Simulation summary

Compound & System & Method & Remark & C 1s binding energy shift relative to C bonded to H, 2 C and Hf in gas-phase HfCp(NMe2)3 [eV] & Initial-state part of the C 1s shift (relative to C bonded to H, 2 C and Hf in gaseous HfCp(NMe2)3) [eV] & Final-state (screening) part of the C 1s shift (relative to C bonded to H, 2 C and Hf in gaseous HfCp(NMe2)3) [eV] \\
\hline
α-cristobalite SiO2(101) with 4.9 single silanols per nm² & C atom (in C7H11HfN; bonded to H, 2 C and Hf; one of 5 alike) of the adsorbed product of the step O-Hf(C5H5)(NMe2)2* + H → O-Hf(C5H5)(NMe2)* + HNMe2 (earlier: HfCp(NMe2)3 binds at O-H and loses NMe2 as HNMe2), coverage 0.61 per nm² & r2SCAN ΔSCF on r2SCAN+rVV10 geometries & not checked against measurements; the product may have lower forms & -0.26 & 0.38 & -0.64 \\